DFT results

## (100) surface of β-ZrF₄ with one ZrF₄ unit added, reaction Zr* + TMEDA(g) → Zr(TMEDA)* (TMEDA = tetramethylethylenediamine) at the added Zr atom (originally bonded to 6 F), surface area of 1.54 nm² per cell
ωB97M-V//r2SCAN+rVV10 results
remark: not checked against measurements
reaction energy of the ligand's uptake: -2.90 eV

## NiCl2(10-14), reaction Ni* + CH3CN(g) → Ni(CH3CN)* at a top Ni atom (originally bonded to 5 Cl), 1.44 nm² cell
rev-vdW-DF2//r2SCAN+rVV10 results
remark: not checked against measurements
reaction energy of the ligand's uptake: -0.80 eV

## fluorinated α-Al₂O₃(0001) with 15.3 F/nm², reaction AlCl* + F* + HCl(g) → AlCl2* + HF(g) at a top Al atom (originally bonded to 3 O and 3 F), surface area of 1.37 nm² per cell
rev-vdW-DF2//r2SCAN+rVV10 results
remark: not checked against measurements; a state may be metastable
reaction energy of the ligand's uptake: 1.27 eV

## α-AlF3(01-12) with one added AlF3 unit, reaction AlCl* + F* + SiCl4(g) → AlCl2* + SiFCl3(g) at the added Al atom (originally bonded to 5 F), 1.92 nm² cell
HSE06-D3(BJ)//r2SCAN+rVV10 results
remark: not checked against measurements; a state may be metastable
reaction energy of the ligand's uptake: -0.07 eV

## clean In₂O₃(111) surface of the bixbyite phase, reaction In* + H(Me2amd)(g) → In(Me2amd)* + H* (on O) (Me2amd = N,N'-dimethylacetamidinate) at a top In atom (originally bonded to 5 O), surface area of 1.78 nm² per cell
rev-vdW-DF2//r2SCAN+rVV10 results
remark: not checked against measurements
reaction energy of the ligand's uptake: -1.44 eV

## MgF₂(110), reaction Mg(HCOO)* + F* + HCOOH(g) → Mg(HCOO)2* + HF(g) at a top Mg atom (originally bonded to 5 F), surface area of 1.58 nm² per cell
ωB97M-V//r2SCAN+rVV10 results
remark: not checked against measurements; a state may be metastable
reaction energy of the ligand's uptake: 0.15 eV

## SnF₄(001), reaction SnCl2* + F* + HCl(g) → SnCl3* + HF(g) at a top Sn atom (originally bonded to 6 F), surface area of 1.65 nm² per cell
r2SCAN+rVV10 results
remark: not checked against measurements; a state may be metastable
reaction energy of the ligand's uptake: 0.46 eV

## HfF₄(100), reaction HfBr3* + F* + HBr(g) → HfBr4* + HF(g) at a top Hf atom (originally bonded to 6 F), surface area of 1.52 nm² per cell
RPBE//r2SCAN+rVV10 results
remark: not checked against measurements; a state may be metastable
reaction energy of the ligand's uptake: 0.01 eV